Simulation summary

[HSE06 on r2SCAN+rVV10 geometries] free-standing (100) slab of polar orthorhombic (Pca21) Hf0.5Zr0.5O2 with 6 cation layers, polar axis c, Hf and Zr in alternate planes, at +3% biaxial strain, bare (remark: not checked against measurements; it may have no barrier to the lower form; only metastable): surface energy (mean of both faces, relative to the equally strained crystal) = 1.62 J/m2, energy relative to the bulk monoclinic (P21/c) phase without strain = 609.3 meV per cation, vacuum level at the polarization's positive face minus that at its negative face = 0.52 eV
[one-shot HSE06 on r2SCAN+rVV10 orbitals and geometries] free-standing (010) slab of polar orthorhombic (Pca21) HfO2 with 12 cation layers, polar axis c, bare (remark: not checked against measurements): surface energy (mean of both faces) = 1.93 J/m2, energy relative to the bulk monoclinic (P21/c) phase = 336.4 meV per cation, energy of the crystal that it was cut from relative to the bulk monoclinic (P21/c) phase = 71.9 meV per cation